Calculated properties

Interstitial O in C [Fd-3m] (charge 0, C2 symmetry) was studied in RPBE at r2SCAN's lattice, where its average O–C bond length over 2 bonds to the defect O equals 1.274 angstrom.